When Cs3PaPu2S6 (space group C2/m) is calculated with r²SCAN+rVV10, the magnetization M is 1.00 μB per atom.
When Ni$_{3}$(P$_{2}$O$_{7}$)$_{2}$ (space group P1) is calculated with r²SCAN+U, the magnetization M is 0.00 μB per atom.
We ran r²SCAN+U on Ba$_{3}$FeO$_{5}$ (space group Pnma) and found that its magnetization M is 0.00 μB per atom.
When Tl$_{2}$AgNp$_{2}$Se$_{6}$ (space group P$\bar{1}$) is calculated with r²SCAN+rVV10, the magnetization M is 0.00 μB per atom.
When YFeAl$_{3}$ (space group Pnma) is calculated with r2SCAN, the magnetization M is 0.00 μB per atom.
When Ce$_{3}$YN$_{4}$ (space group Cmmm) is calculated with r2SCAN, the magnetization M is 0.25 μB per atom.
We ran r2SCAN on HfNi$_{15}$Zn$_{4}$ (space group P4/mmm) and found that its magnetization M is 0.29 μB per atom.
We ran r²SCAN+rVV10 on La$_{6}$CoAs$_{2}$ (space group Pmc2$_{1}$) and found that its magnetization M is 0.00 μB per atom.
We ran r2SCAN on Ti$_{2}$CoZn$_{2}$ (space group I4/mmm) and found that its magnetization M is 0.30 μB per atom.
We ran r²SCAN+U+rVV10 on CuMn$_{2}$O$_{6}$ (space group P$\bar{3}$1m) and found that its magnetization M is 0.33 μB per atom.
We ran r²SCAN+rVV10 on Nb$_{2}$VSe$_{6}$ (space group P$\bar{1}$) and found that its magnetization M is 0.00 μB per atom.
We ran r²SCAN+U+rVV10 on MnHCl$_{3}$ (space group P$\bar{1}$) and found that its magnetization M is 0.00 μB per atom.